crystal  space group  theory  remark  result
Mg₃Os₂O₈ (magnesium osmium oxide)  C2/m  r²SCAN  -  largest local moment 0.76 Bohr magnetons; magnetization 0.00 T; energy gain of the FM state over the most stable alternative spin configuration -138 meV per magnetic atom
Sr₅Rh₁₆O₃₂ (strontium rhodium oxide)  Cm  r²SCAN  the magnetic order is undecided  largest local moment 0.24 Bohr magnetons; magnetization 0.00 T; Fermi-level spin polarization magnitude 4 %; energy gain of the FM state over the most stable alternative spin configuration 0.0 meV per magnetic atom
K₂FeTiO₄ (potassium iron titanium oxide)  Pca2₁  r²SCAN+U  -  largest local moment 3.32 Bohr magnetons; magnetization 0.00 T; energy gain of the FM state over the most stable alternative spin configuration -3 meV per magnetic atom
NaZr6C2  R-3m  r²SCAN  the magnetic order is undecided  largest local moment 0.13 Bohr magnetons; Fermi-level spin polarization magnitude 10 %
HfGa31Sb32  P-43m  r²SCAN+rVV10  the magnetic order is undecided  largest local moment 0.37 Bohr magnetons; magnetization 0.01 T; energy gain of the FM state over the most stable alternative spin configuration 1 meV per magnetic atom
Ni8O7  R-3m  r²SCAN  -  largest local moment 1.57 Bohr magnetons; magnetization 0.00 T; energy gain of the FM state over the most stable alternative spin configuration -148.6 meV per magnetic atom
MnIrB (manganese iridium boride)  Cmcm  r²SCAN  the magnetic order is undecided  largest local moment 2.85 Bohr magnetons; magnetization 1.16 T; Fermi-level spin polarization magnitude 32 %; energy gain of the FM state over the most stable alternative spin configuration 0.0 meV per magnetic atom
GaCrS₃ (gallium chromium sulfide)  P3c1  r²SCAN+rVV10  the magnetic order is undecided  largest local moment 2.77 Bohr magnetons; magnetization 0.35 T; energy gain of the FM state over the most stable alternative spin configuration 0.0 meV per magnetic atom
CuHg₂Mg₈MoTe₁₂  P1  r²SCAN+rVV10  the magnetic order is undecided  largest local moment 2.17 Bohr magnetons; magnetization 0.04 T; energy gain of the FM state over the most stable alternative spin configuration 0.0 meV per magnetic atom
TiVO₄ (titanium vanadium oxide)  Pca2₁  r²SCAN  -  largest local moment 0.70 Bohr magnetons; magnetization 0.19 T; energy gain of the FM state over the most stable alternative spin configuration 3 meV per magnetic atom
Gd₂Th₂UO₁₀ (gadolinium thorium uranium oxide)  R3̄m  r²SCAN  -  largest local moment 6.85 Bohr magnetons; magnetization 0.00 T; energy gain of the FM state over the most stable alternative spin configuration -1 meV per magnetic atom
intermetallic Ta₃Co₂Ga₂  I4/mmm  r²SCAN  the magnetic order is undecided  largest local moment 1.61 Bohr magnetons; magnetization 0.00 T; Fermi-level spin polarization magnitude 0.00 %; energy gain of the FM state over the most stable alternative spin configuration -1 meV per magnetic atom
S₂₄Sc₂₃Se₂₄Ta  P1  r²SCAN  the magnetic order is undecided  largest local moment 0.42 Bohr magnetons; magnetization 0.01 T; Fermi-level spin polarization magnitude 71 %; energy gain of the FM state over the most stable alternative spin configuration 0.0 meV per magnetic atom
intermetallic Cr₈Ni₃Zn  C2/m  r²SCAN  -  largest local moment 2.51 Bohr magnetons; magnetization 0.00 T; Fermi-level spin polarization magnitude 13 %
CaHf₃N₅ (calcium hafnium nitride)  Cmcm  r²SCAN  the magnetic order is undecided  largest local moment 0.38 Bohr magnetons; magnetization 0.09 T; Fermi-level spin polarization magnitude 29 %; energy gain of the FM state over the most stable alternative spin configuration 3 meV per magnetic atom
UZr7B16  P6/mmm  r²SCAN  -  largest local moment 1.49 Bohr magnetons; magnetization 0.00 T; Fermi-level spin polarization magnitude 0.00 %; energy gain of the FM state over the most stable alternative spin configuration -23 meV per magnetic atom